Within PBEsol on HSE06 geometries, a gallium–nitrogen divacancy in hexagonal gallium(III) nitride (charge +3, spin 3/2, about Cs symmetry, nucleus: Ga with 4 N at 1.94 to 1.95 Å, 3.51 Å from the atom with the most spin, mean of 2 alike) (remark: a state with opposed spins is lower; the ground state is unsure; the sign means little, as η is near 1) is found to have a CQ(⁶⁹Ga) of 1.76 MHz.